C2H4 on unpassivated InP(110), molecular adsorption, coverage 0.68 nm⁻² / r2SCAN+rVV10 / shortest C-In bond length between adsorbate and surface 2.77 angstrom / largest change in C–C bond distance upon adsorption 0.015 angstrom / largest change in C-H bond length on adsorption 0.005 angstrom
MgCp2 adsorbed on amorphous InGaZnO4 with 6.9 OH per nm², coverage 0.86 per nm², intact / r2SCAN+rVV10 (remark: partly dissociated, with a bond stretched by over 18%; one small patch, and a learned potential made the glass; the surface is metastable, as it has a lower form; a bond of the surface opens) / shortest C-In bond length between adsorbate and surface 2.31 angstrom / shortest Mg-O bond length between adsorbate and surface 2.00 angstrom / largest change in Mg-C bond length on adsorption 2.123 angstrom / largest change in C–C bond distance upon adsorption 0.048 angstrom